According to PBEsol, monoclinic Li6Ac2AsP3 in #8 has a longitudinal sound velocity vl (polycrystalline) of 4.760 km/s, a shear sound speed (polycrystalline) of 2.922 km/s and a Debye temperature ΘD from the average sound velocity of 361.1 K. At the PBEsol level, monoclinic La4Ru4AlGa in #5 shows a longitudinal sound velocity vl (polycrystalline) of 3.912 km/s, a shear sound speed (polycrystalline) of 1.664 km/s and a Debye temperature ΘD from the average sound velocity of 202.3 K. At the PET-OMat-S (machine-learned potential) level, cubic Mg2Pt6B in #225 shows a longitudinal sound velocity vl (polycrystalline) of 4.141 km/s, a shear sound speed (polycrystalline) of 1.959 km/s and a Debye temperature ΘD from the average sound velocity of 266.2 K. According to PBEsol, orthorhombic Fe11Si in #65 has a longitudinal sound velocity vl (polycrystalline) of 6.638 km/s, a shear sound speed (polycrystalline) of 3.641 km/s and a Debye temperature ΘD from the average sound velocity of 547.0 K. At the PBEsol level, monoclinic BaPbAl4O8 in #6 shows a longitudinal sound velocity vl (polycrystalline) of 5.209 km/s, a shear sound speed (polycrystalline) of 2.863 km/s and a Debye temperature ΘD from the average sound velocity of 389.5 K. According to PBEsol, tetragonal Sc8AsP3Sb4 in #139 has a longitudinal sound velocity vl (polycrystalline) of 5.476 km/s, a shear sound speed (polycrystalline) of 3.107 km/s and a Debye temperature ΘD from the average sound velocity of 369.4 K. At the WC level, cubic ordered Mg0.75Hg0.25Te in #215 shows a longitudinal sound velocity vl (polycrystalline) of 3.354 km/s, a shear sound speed (polycrystalline) of 1.538 km/s and a Debye temperature ΘD from the average sound velocity of 159.0 K. According to PBEsol, monoclinic BaSr2Zn3O6 in #5 has a longitudinal sound velocity vl (polycrystalline) of 5.090 km/s, a shear sound speed (polycrystalline) of 2.444 km/s and a Debye temperature ΘD from the average sound velocity of 328.4 K. At the PBEsol level, Sc2Pt4SiGe in Amm2 shows a longitudinal sound velocity vl (polycrystalline) of 4.723 km/s, a shear sound speed (polycrystalline) of 2.391 km/s and a Debye temperature ΘD from the average sound velocity of 316.9 K. According to r²SCAN, Cr3Rh5 in Amm2 (remark: doubtful) has a longitudinal sound velocity vl (polycrystalline) of 5.394 km/s, a shear sound speed (polycrystalline) of 2.877 km/s and a Debye temperature ΘD from the average sound velocity of 399.9 K. According to HISS, cubic Nb4Co3IrPb4 in #215 has a longitudinal sound velocity vl (polycrystalline) of 4.817 km/s, a shear sound speed (polycrystalline) of 2.481 km/s and a Debye temperature ΘD from the average sound velocity of 313.9 K. According to LDA, TiNiGe half-Heusler has a longitudinal sound velocity vl (polycrystalline) of 6.542 km/s, a shear sound speed (polycrystalline) of 3.675 km/s and a Debye temperature ΘD from the average sound velocity of 502.1 K.